Calculated properties

Formula	Theory	Remark	Edge-diffusion jump rate per path along the base of the step at 25 °C [s⁻¹]	Edge-diffusion jump rate per path along the base of the step at 100 °C [s⁻¹]	Edge-diffusion jump rate per path along the base of the step at 250 °C [s⁻¹]	Edge-diffusion jump rate per path along the base of the step at 400 °C [s⁻¹]
a single Rh adatom at a B step (with a triangular microfacet), with Ag in every second site of its edge, of Rh(111)	transition-state theory on r2SCAN+rVV10 with PBEsol's prefactor	this method missed its lab check on barriers; the adatom is metastable, as it's lower once it enters or rearranges the surface; the slab's magnetism may be an artefact; the added element's arrangement is assumed	12	2100	810000	2.2e+07
a single Cu adatom at an A step (with a square microfacet), with Bi in every second site of its edge, of Cu(111)	transition-state theory on r2SCAN+rVV10	this method missed its lab check on barriers; the adatom is metastable, as it's lower once it enters or rearranges the surface; the added element's arrangement is assumed	1.7e+08	1.2e+09	1.1e+10	4e+10
a single Ir adatom at an A step (with a square microfacet), with Ta in every second site of its edge, of Ir(111)	transition-state theory on PBEsol with r2SCAN+rVV10's prefactor	the same calculation in r2SCAN+rVV10 missed its lab check on barriers; the added element's arrangement is assumed	2.9e-11	1.3e-06	0.26	230
adsorbed Mo monomer at a type-B step (triangular microfacet) on Ru(0001)	transition-state theory on r2SCAN+rVV10 with PBEsol's prefactor	this method missed its lab check on barriers; the slab's magnetism may be an artefact	0.69	220	160000	6.4e+06